Simulation summary

surface reaction SiH₃OC(CH₃)(CHC(CH₃)(O))_ads → acac_ads + SiH₃_ads on Mo(321), acac: acetylacetonate by RPBE//rev-vdW-DF2 (remark: it probably has a faster way to split) => energy of the transition state relative to the gas-phase reactant -2.08 eV
SiH₂F₂* → SiH₂F* + F* on Ru(0001) by optB88-vdW//rev-vdW-DF2 (remark: the same calculation in rev-vdW-DF2 missed its lab check; the path may rise further; it probably has a faster way to split; only an estimate, as no saddle converged; a reactant or product has no intact minimum) => energy of the transition state relative to the gas-phase reactant -0.22 eV
RhCl(CO)₂* dissociation to Rh(CO)₂* + Cl* on NH/Rh(111) with 6.0 NH species/nm², 1.01 nm² cell by rev-vdW-DF2 (remark: this method missed its lab check on clean surfaces' barriers; the barrier may be too high, as the path starts above the reactants' lowest state; the saddle has no imaginary mode on a rigid slab) => energy of the transition state relative to the gas-phase reactant -2.46 eV, energy of the transition state less that on the clean surface, both relative to the gas 0.88 eV